DFT-LDA predicts that Ca2CuAgCoO2S2 (I-4m2) has a theoretical band gap of 0.00 eV.
HSEsol predicts that a (100)-oriented film of Mo1 Ni1 Ru2 (~8 Å thick ({11-20} of the parent hexagonal lattice)) has a theoretical band gap of 0.00 eV.
HSE gives the (010) Bi2 Se1 Te2 surface (P2_1/m) (film thickness 10.8 Å) (remark: doubtful: the cell's symmetry or starting geometry may have kept it from a lower structure) a theoretical band gap of 0.71 eV. Measurements on Bi2 Se1 Te2 (R-3m) find a band gap of 0.3 eV (n-type).
HSEsol gives Au1 Ge1 Hf4 N2 (P-6m2) a theoretical band gap of 0.00 eV.
HSE predicts that the (11-20) surface of InGa4P2Sb3 (R3m) (8.4 Å film) has a theoretical band gap of 1.41 eV.
HSE predicts that a nanosheet of I2 Sn1 (C2/m) (N = 2 layers) has a theoretical band gap of 2.60 eV. When bulk I2 Sn1 (C2/m) is measured, the band gap is 2.4 eV.
GGA-PBEsol predicts that the (110) Mg2 Sc1 Zn1 surface (P4mm) (film thickness 13.3 Å) has a theoretical band gap of 0.00 eV.
GGA-PBEsol predicts that ordered K2SiAs1.5P0.5 (Cm) has a theoretical band gap of 1.00 eV.
GGA-PBEsol predicts that the (10-10) C2 N1 Zr3 surface (P-3m1) (film thickness 11.4 Å) has a theoretical band gap of 0.00 eV.
HSE12s predicts that the (110) Co1 Fe1 surface (Pm-3m) (film thickness 9.9 Å) has a theoretical band gap of 0.00 eV. When bulk Co1 Fe1 (phase not stated) is measured, the band gap is 0 eV (metallic, no gap).
GGA-PBEsol predicts that the (110) surface of K2LiInAs2 (Cmce) (14.8 Å film) has a theoretical band gap of 0.68 eV.
HSE predicts that the (110) Ca2 Hg1 Sn1 surface (Fm-3m) (film thickness 10.7 Å) has a theoretical band gap of 0.19 eV.
WC gives D019 WCo3 (P63/mmc) a theoretical band gap of 0.00 eV.
rMS-RPBEl gives Ga1 Y1 Zr2 (Cmcm) a theoretical band gap of 0.00 eV.
PBEsol+DMFT predicts that a (10-11)-oriented film of Al2 Co1 Ni2 (thickness t ≈ 9 Å (ordered-cell indices), Si substitution at the outermost Al sites) has a theoretical band gap of 0.00 eV.
HISS gives the (100) H1 N2 P1 surface (P2_12_12_1) (film thickness 9.3 Å) a theoretical band gap of 3.98 eV.